First-principles data

Formula	Space group	Case	Functional	μ$_{p}$ (full-matrix-element calculation) [cm²/(V s)]
ZnBeTe$_{2}$	I$\bar{4}$2d	carriers: holes	full matrix elements in PBEsol, on HSE06's bands	220